Within scalar-relativistic ωB97M-V, the isolated neutral Fe–Ba diatomic system (lowest-energy state found, with respect to the isolated atoms) (remark: not checked against measurements) is found to have an interatomic potential at 2.2 Å of 0.866 eV.

Within PBEsol + Boltzmann transport with a constant mean free path, MAX-phase Mo2GaC (r2SCAN-optimized geometry) (remark: the same calculation in r2SCAN missed its lab check; the mean Hall coefficient's sign depends on the scattering that is assumed; so anisotropic that a polycrystal's value can lie far from the mean) is found to have an ordinary Hall coefficient R_0 at 295 K in a weak field parallel to a (negative for electron-like carriers) of -0.711 ×10⁻¹⁰ m³/C, a low-field ordinary R_H (295 K, H ∥ c) of 0.444 ×10⁻¹⁰ m³/C and a 295 K ordinary Hall coeff. (low field, avg. over directions, − for electrons, + for holes) of -0.326 ×10⁻¹⁰ m³/C.

the reaction Rh(acac)(CO)2* + O* → Rh(acac)(CO)* + CO2* on Rh(111) (acac: acetylacetonate) was studied in rev-vdW-DF2 (remark: the saddle is only one stage's, and another may be higher; DFT didn't follow the whole path), where its d_TS(Rh-C), breaking bond equals 1.98 Å, its C-O bond length in the transition state (forming bond) equals 1.66 Å, its abs(ν_imag) at the TS, rigid slab equals 361 1/cm, its q_ads(TS), net Bader charge equals -0.94 e and its zero-point energy correction to the forward activation energy equals -0.02 eV.

Within transition-state theory on r2SCAN+rVV10 (no better than guessing on published processes), the initial uptake of MoCl5 after the inhibitor pyridine (100 Pa; a layer with a one-molecule gap in each cell wherever it stays) on bare TiSi2(001) (C54 phase) vs OH-terminated amorphous SiO2 (4.1 groups/nm²) (at 10 Pa precursor) (remark: this method missed its lab check on sticking probabilities; first steps on ideal surfaces, not a film's selectivity; one patch of a glass that a learned potential made; the slab has a lower form; this approach missed its lab check on selectivity; uptake on SiO2 may be too low; uptake on TiSi2(001) is rough) is found to have a log10(rate on TiSi2(001) / rate on SiO2) at 250 °C of 1.0, a log10(rate on TiSi2(001) / rate on SiO2) at 400 °C of 1.8 and a log10(rate on TiSi2(001) / rate on SiO2) at 550 °C of 2.2.

F on O's site next to Li on Zn's site in InGaZnO4 (P2/m) (Ga and Zn ordered in rows, charge +1, spin 1/2, on the O site with 3 In and 1 Zn at a mean 2.12 Å, about Cs symmetry, nucleus: Ga with 5 O at 1.85 to 2.09 Å, 1.97 Å from the atom with the most spin, mean of 2 alike) was studied in HSE06 (remark: the isotropic part lacks core polarization), where its ⁶⁹Ga isotropic hyperfine coupling equals -67.0 MHz and its ⁶⁹Ga anisotropic hyperfine parameter b (A∥ = a + 2b) equals -1.03 MHz.

an interstitial H2O (molecular or as 2 OH) in a-In-Ga-Zn-O with In:Ga:Zn = 2:3:1 (Fermi level at the conduction band minimum, against water vapour) was studied in HSE06 (relaxed in HSE06) (remark: a learned potential made the glass; not checked against measurements, and a related check on crystals missed; without dispersion), where its standard deviation over sites beside voids of the formation energy (charge 0, as two hydroxyls) equals 0.42 eV.

Within HSE06, O_i in m-HfO2 (charge +1, spin 1/2, about C1 symmetry, nucleus: Hf with 7 O at 2.04 to 2.29 Å, 3.58 Å from the atom with the most spin) (remark: the isotropic part lacks core polarization) is found to have a ¹⁷⁷Hf principal hyperfine coupling constant (smallest in magnitude) of -4.70 MHz, an intermediate-magnitude principal value of the ¹⁷⁷Hf hyperfine tensor of -4.83 MHz and a ¹⁷⁷Hf A-tensor eigenvalue of largest magnitude of -5.00 MHz.

Sr_Si in zinc blende SiC (charge state +2, 2 unpaired electrons) was studied in PBEsol (partly with r2SCAN force constants) + T-matrix (remark: not checked against measurements; the defect's scattering is probably a little low; a weak resonance can come from the cell's size; leaves out scattering by the defect's spin or reorientation; from a small supercell, whose images affect the defect strongly), where its phonon-scattering resonance frequency f_res equals 1.8 THz.